Computed values

formula  space group  method  calculated band gap [eV]
tetragonal Ba3CaSe4  P4/mmm, #123  HSEsol  2.66